Ga3In3NPSb4 (#25) by DFT-r2SCAN (remark: doubtful: the cell and its end members may not have kept one structure) -> mixing energy relative to In6NPSb4 and Ga6NPSb4 in the Pmm2 structure 35.71 meV atom⁻¹